We ran PBEsol on r²SCAN+rVV10 geometries on fluorine-doped TiO2 anatase (4 F in place of oxygen and 1 vacant titanium site in 16 formula units) (lowest-energy configuration found, zero stress, space group C2, axes of the ideal anatase cell with a ≤ b) (remark: not checked against measurements) and found that its mean Born effective charge of F along a is -1.80 e, its mean Born effective charge of F along b is -1.80 e and its mean Born effective charge of F along c is -1.29 e.
When perovskite SrHfO3 with 1 N and 1 F both substituting for O per 8 formula units (lowest-energy configuration found, zero stress, space group P1, pseudocubic axes with a ≤ b ≤ c) is calculated with PBEsol on r²SCAN+rVV10 geometries (remark: not checked against measurements), the mean Born effective charge of F along a is -1.24 e, the mean Born effective charge of F along b is -1.26 e and the mean Born effective charge of F along c is -2.80 e.
We ran PBEsol on r²SCAN+rVV10 geometries on CaTiO3 (perovskite, 8 f.u. cell, 1 Al in place of Ti, 1 F in place of O) (lowest-energy configuration found, zero stress, space group P1, pseudocubic axes with a ≤ b ≤ c) (remark: not checked against measurements) and found that its mean Born effective charge of F along a is -1.39 e, its mean Born effective charge of F along b is -1.39 e and its mean Born effective charge of F along c is -2.05 e.